Calculated properties

## Hf2FeCu (Fm-3m), (110) surface, 4.5 Å film
PBEsol+DMFT results
maximum dynamically screened moment of a d shell in the paramagnetic state: 0.241 μ_B
largest instantaneous d-shell magnetic moment: 1.783 μ_B
effective mass enhancement: 1.099

## AgTl2CrCl6 (#12)
PBEsol+DMFT results
maximum dynamically screened moment of a d shell in the paramagnetic state: 3.082 μ_B
largest instantaneous d-shell magnetic moment: 3.246 μ_B

## V2W6CN7 (#156)
PBEsol+DMFT results
maximum dynamically screened moment of a d shell in the paramagnetic state: 0.179 μ_B
largest instantaneous d-shell magnetic moment: 1.729 μ_B

## TaW2Mo2(0001) slab (#166), 4.6 Å film
PBEsol+DMFT results
maximum dynamically screened moment of a d shell in the paramagnetic state: 0.154 μ_B
largest instantaneous d-shell magnetic moment: 1.775 μ_B
effective mass enhancement: 1.077

## Cr3Ge (Pm-3n), Al substituting for Ge, 1 in 8
PBEsol+DMFT results
maximum dynamically screened moment of a d shell in the paramagnetic state: 0.197 μ_B
largest instantaneous d-shell magnetic moment: 1.963 μ_B

## Rh3Sn (P63/mmc)
PBEsol+DMFT results
maximum dynamically screened moment of a d shell in the paramagnetic state: 0.072 μ_B
largest instantaneous d-shell magnetic moment: 1.238 μ_B
effective mass enhancement: 1.178

## TiCrAlC(11-20) slab (#187), 5.8 Å film
PBEsol+DMFT results
maximum dynamically screened moment of a d shell in the paramagnetic state: 0.814 μ_B
largest instantaneous d-shell magnetic moment: 2.171 μ_B
effective mass enhancement: 1.406

## NiAgZn4(100) slab (#12), 4.3 Å film
PBEsol+DMFT results
maximum dynamically screened moment of a d shell in the paramagnetic state: 0.051 μ_B
largest instantaneous d-shell magnetic moment: 0.807 μ_B
effective mass enhancement: 1.056

## V2CS (#166)
PBEsol+DMFT results
maximum dynamically screened moment of a d shell in the paramagnetic state: 0.164 μ_B
largest instantaneous d-shell magnetic moment: 1.790 μ_B
effective mass enhancement: 1.242

## Co3Al3Si (#166)
PBEsol+DMFT results
maximum dynamically screened moment of a d shell in the paramagnetic state: 0.239 μ_B
largest instantaneous d-shell magnetic moment: 1.313 μ_B

## Ca2RhN2(001) slab (#139), 6.1 Å film
PBEsol+DMFT results
maximum dynamically screened moment of a d shell in the paramagnetic state: 0.378 μ_B
largest instantaneous d-shell magnetic moment: 1.291 μ_B
effective mass enhancement: 1.299

## GdCr2Si2 (#139)
PBEsol+DMFT results
maximum dynamically screened moment of a d shell in the paramagnetic state: 1.058 μ_B
largest instantaneous d-shell magnetic moment: 2.250 μ_B
effective mass enhancement: 2.094

## Mo4CrW3Mn4Al4 (P-43m)
PBEsol+DMFT results
remark: not the ground state
maximum dynamically screened moment of a d shell in the paramagnetic state: 2.264 μ_B
largest instantaneous d-shell magnetic moment: 2.840 μ_B

## Co4Zn(101) slab (#87), 8.9 Å film
PBEsol+DMFT results
maximum dynamically screened moment of a d shell in the paramagnetic state: 1.415 μ_B
largest instantaneous d-shell magnetic moment: 1.764 μ_B
effective mass enhancement: 2.952

## Pd4TeSe3I8 (#8)
PBEsol+DMFT results
maximum dynamically screened moment of a d shell in the paramagnetic state: 0.027 μ_B
largest instantaneous d-shell magnetic moment: 0.793 μ_B
effective mass enhancement: 1.021

## CoGa2Al6(001) slab (#71), 12.4 Å film
PBEsol+DMFT results
maximum dynamically screened moment of a d shell in the paramagnetic state: 0.051 μ_B
largest instantaneous d-shell magnetic moment: 1.288 μ_B
effective mass enhancement: 1.042

## Ti6Al2O, slab cut parallel to the (0001) plane, about 9 Å thick (on the ordered crystal's own axes), with Hf for the outermost Ti
PBEsol+DMFT results
maximum dynamically screened moment of a d shell in the paramagnetic state: 0.194 μ_B
largest instantaneous d-shell magnetic moment: 1.642 μ_B
effective mass enhancement: 1.097

## CuAl2O4 (#141), Mn atom occupying a Cu lattice site, 1 in 4
PBEsol+DMFT results
maximum dynamically screened moment of a d shell in the paramagnetic state: 4.743 μ_B
largest instantaneous d-shell magnetic moment: 4.767 μ_B

## FeGe2 (#140), Sc atom occupying a Ge lattice site, 1 in 16
PBEsol+DMFT results
maximum dynamically screened moment of a d shell in the paramagnetic state: 1.135 μ_B
largest instantaneous d-shell magnetic moment: 1.983 μ_B

## Ta2Pd9Ni (#123), neutral Ni monovacancy, 48-atom cell
PBEsol+DMFT results
maximum dynamically screened moment of a d shell in the paramagnetic state: 0.892 μ_B
largest instantaneous d-shell magnetic moment: 1.038 μ_B

## Fe6Pt5Ni (Immm), (001) surface, 5.6 Å film
PBEsol+DMFT results
maximum dynamically screened moment of a d shell in the paramagnetic state: 2.890 μ_B
largest instantaneous d-shell magnetic moment: 3.011 μ_B

## 2H-CuAlO2 (#194), Ru atom occupying an Al lattice site, 12.5% Ru
PBEsol+DMFT results
maximum dynamically screened moment of a d shell in the paramagnetic state: 0.914 μ_B
largest instantaneous d-shell magnetic moment: 1.348 μ_B

## ScPdIn2(001) slab (#63), 3.6 Å film
PBEsol+DMFT results
maximum dynamically screened moment of a d shell in the paramagnetic state: 0.008 μ_B
largest instantaneous d-shell magnetic moment: 0.685 μ_B
effective mass enhancement: 1.003

## CsFe2P2 (#139)
PBEsol+DMFT results
maximum dynamically screened moment of a d shell in the paramagnetic state: 0.339 μ_B
largest instantaneous d-shell magnetic moment: 1.731 μ_B
effective mass enhancement: 1.452